Na₂SbO₃F (I4mm, tetragonal) | HISS | computed lowest direct bandgap 4.850 eV
Li2AcGaSe3S (Cm) | PET-OMat-S+D3(BJ) (machine-learned potential) | B_0 54 GPa
K₂TaNb₅O₁₆ (P1, triclinic) | r2SCANh | computed electronic band gap 4.11 eV
YPb₂ (Cmcm, orthorhombic), ε_biax = -0.75% in the (100) plane | HSEsol+SOC | computed electronic band gap 0.00 eV
TiNiPtAl (F-43m, cubic), P = 8 GPa | PBEsol | D(E) averaged from about 0.2 eV below to about 0.2 eV above E_F 0.821 states/eV per atom | Fermi-surface average of v_F 2.962 10⁵ m/s
MgCdS₂ (Pmmn, orthorhombic) | mTASK | computed electronic band gap 2.73 eV
Cd3Hg3S2Se4 (P3m1) | Stillinger-Weber (force field) | B_0 56 GPa
AlB₄N₅ (R3m, rhombohedral) | PBEsol (remark: without LO-TO splitting) | highest-frequency Γ mode without LO–TO splitting 1246 cm⁻¹
CuHgInS₃ (P1, triclinic) | HSEsol | computed electronic band gap 0.61 eV
SrMgOTe (P63mc) | vdW-DF2 (remark: without LO-TO splitting) | highest-frequency Γ mode without LO–TO splitting 616 cm⁻¹
Zr₃Cu₂ (I4/mmm, tetragonal) | rVV10 | enthalpy of formation -0.11 eV atom⁻¹
Hf₃BN₂ (Immm, orthorhombic), ε_biax = -2.25% in the (001) plane | HSE03 | computed electronic band gap 0.00 eV
MgGa2Te2Se2 (C2) | WC | conduction-band effective mass 0.15 m_0
ZrMoSi (Fmmm, orthorhombic) | PET-OMAD-S (machine-learned potential) | atomic volume 16.1 Å3/atom
KNaZnTe2 (I-4m2) | r2SCAN | direction-averaged hole mass m_h (harmonic mean) 0.639 m_0
MgScHf2N (P4/mmm) | r2SCAN | enthalpy of formation -0.78 eV atom⁻¹
InB₃P₃As (P3m1, trigonal) | HISS | D(E) averaged from about 0.2 eV below to about 0.2 eV above E_F 0.131 states/eV per atom
Sn₆SiO₈ (F-43m, cubic), P = 2.5 GPa | HISS | computed electronic band gap 2.18 eV
In3Ga2P2As3 (C2) | WC (remark: doubtful: the gap is so narrow that the bands may be inverted) | conduction-band effective mass 0.02 m_0
hexagonal zinc(II) sulfide, shear strain of +6.75% between the [1-100] and [0001] directions | PET-OMat-S+D3(BJ) (machine-learned potential) | wavenumber of the lowest-lying optical phonon at the Brillouin zone centre (negative if imaginary) 63.52 cm⁻¹
antifluorite disodium oxide | LDA | G_Hill 36.72 GPa | Young's modulus (Voigt–Reuss–Hill average) 90.86 GPa | elastic tensor component C11 121.8 GPa | elastic tensor component C12 25.55 GPa | elastic tensor component C44 30.60 GPa | highest Γ-point phonon frequency of the simulation cell 370.9 cm⁻¹
HfNb₂Mo₃ (Cmmm, orthorhombic), at the lattice parameters of TiNb₂Mo₃ | PBEsol | D(E) averaged from about 0.2 eV below to about 0.2 eV above E_F 0.879 states/eV per atom
Zr2SiP3 (P-4m2) | MACE-MPA-0 (machine-learned potential) | wavenumber of the lowest-lying optical phonon at the Brillouin zone centre (negative if imaginary) 117.8 cm⁻¹
Cd₂Zn₂SeTe₃ (P-4m2, tetragonal) | HSE06 | wavenumber of the lowest-lying optical phonon at the Brillouin zone centre (negative if imaginary) 34.02 cm⁻¹